DFT results

With r2SCAN, we obtain for the Lu_Sr defect in inverse perovskite Sr3SnO (16.7% Lu) an avg. dopant–NN distance (2 neighbors) of 2.246 Å and a volume change per atom of -4.091 %.
Calculations on MgCN2(11-20) surface (space group No. 194) (8.1 Å film) with PET-OMAD-S (machine-learned potential) yield a surface energy σ of 0.78 J/m^2.
Calculations on Ta3C2 (space group No. 166) with HSE06 yield a calculated VBM–CBM gap of 0.00 eV.
With HISS, we obtain for NdTiGe (space group No. 129) a calculated VBM–CBM gap of 0.00 eV.
Calculations on TaRu2Ge (space group I4/mmm) with r2SCAN yield a calculated VBM–CBM gap of 0.00 eV.
With rev-vdW-DF2, we obtain for a nanosheet of NpO2F2 (space group No. 166) (2 layers) (remark: doubtful) an electron work function of 7.29 eV.
With HSEsol, we obtain for ferroelectric orthorhombic ZrO2(110) surface (3.6 Å film) an electron affinity χ of 1.90 eV. When ZrO2 (phase not stated) is measured, the electron affinity is 2.5 eV.
Calculations on the Ti_Li defect in Li (space group No. 71) (1 in 48) with PBEsol yield a density of electronic states g(E) within roughly 0.4 eV on either side of the Fermi level of 0.514 states/eV per atom, a spin polarization P close to the Fermi level of 7.36 % and a net μ_spin per cell of 3.045 μB.
Calculations on the (010) surface of CaO2 (space group C2/c) (5.3 Å film) with PBEsol yield a surface energy σ of 1.37 J/m^2.
Calculations on TbCo2B2(100) surface (space group No. 139) (3.5 Å film) with PBEsol (remark: not the ground state) yield a density of electronic states g(E) within roughly 0.2 eV on either side of the Fermi level of 2.276 states/eV per atom, a spin polarization P close to the Fermi level of -76.00 % and a largest on-site spin moment of 5.783 μB.
With r2SCAN, we obtain for GaAlAs2(100) surface (space group No. 44) (9.3 Å film) a VBM depth below vacuum of 4.90 eV.
Calculations on Ag2CuSnTe4 (space group No. 121) with HSE06 yield a density of electronic states g(E) within roughly 0.2 eV on either side of the Fermi level of 0.399 states/eV per atom.
Calculations on the Mo_V defect in Sc2VRh5B2 (space group No. 127) (1 in 4) with r2SCAN yield a substitution energy E_sub of 1.34 eV.
With r2SCAN, we obtain for Rb2KAg3C6 (space group No. 12) a bulk modulus B0 of 30 GPa.
With PBEsol, we obtain for Ta5Co(100) surface (space group No. 12) (19.2 Å film) a surface energy σ of 3.18 J/m^2.
Calculations on Ba3CaO4 (space group No. 221) with HSE06 yield a calculated VBM–CBM gap of 3.41 eV.
Calculations on Sb substituting for Hg in CuHg2GaSe4 (space group I-42m) (1 in 8) with PBEsol yield a substitution energy E_sub of 1.51 eV.
With HSE06, we obtain for Tl2MnSnCl6 (space group No. 148) (remark: not the ground state) a calculated VBM–CBM gap of 3.09 eV.
Calculations on the (100) surface of FePdNi4 (space group C2/m) (7.5 Å film) with PBEsol yield a net spin moment of 0.99 μB/atom.
With vdW-DF2, we obtain for the Ni_C defect (2-fold site) in alpha-Mg2C3 (1 in 24) a calculated widest gap in the density of states around EF of 1.146 eV and a calculated HOMO-LUMO energy gap ΔEHL of 0.341 eV.
Calculations on AuCu5Zn2 (space group Pbam) with r2SCAN yield a unit-cell parameter a of 5.217 Å, a lattice parameter b of 10.44 Å and a c lattice constant of 3.741 Å.
Calculations on OsRuRh8 (space group No. 10) with LDA yield a calculated VBM–CBM gap of 0.00 eV.
Calculations on the v_Ir[0] defect in SrIr2Si2 (space group No. 139) (25-atom cell, from the pure elements) with PET-OMat-S (machine-learned potential) yield a defect formation energy of 2.39 eV.
With HSE06, we obtain for CoNiCu2(11-20) surface (space group No. 187) (6.2 Å film) (remark: doubtful: the cells may be in different spin or electronic states, so their differences needn't come from the stated change) a net spin moment of 0.72 μB/atom.
With r2SCAN, we obtain for a nanosheet of CoI3 (space group No. 148) (1 layer) a directionally averaged hole effective mass (harmonic mean) of 0.730 m₀.
Calculations on the Re_Hf defect in tetragonal SrHfO3 (space group No. 140) (1 in 8) with r2SCAN yield a net μ_spin per cell of 3 μB.
Calculations on In3AlNP3 (space group No. 8) with optB88-vdW yield a calculated VBM–CBM gap of 0.00 eV.
With r2SCAN+SOC, we obtain for Ti2MoAu (space group No. 123) an E_f of -0.40 eV atom⁻¹.
Calculations on the Mg_Zn defect in Ag3Zn2Al6 (space group No. 166) (1 in 8) with r2SCAN+D3(BJ)-ATM yield a substitution energy E_sub of -0.07 eV.
Calculations on CoNiB(010) surface (space group No. 43) (4.6 Å film) with r2SCAN (remark: doubtful) yield an electron work function of 5.24 eV.
Calculations on Hf substituting for Nb in Nb4O5 (space group P42/nmc) (1 in 16) with r2SCAN (remark: doubtful) yield a substitution energy E_sub of -1.34 eV.
With HSE06, we obtain for the Hg_Al defect in Rh2O3(II)-type Al2O3 (1 in 16) a calculated widest gap in the density of states around EF of 4.204 eV, a calculated HOMO-LUMO energy gap ΔEHL of 1.347 eV, a net μ_spin per cell of 1 μB and a largest on-site spin moment of 0.262 μB. In experiments on undoped Al2O3 (α, R-3c), the band gap is 8.8 eV (direct).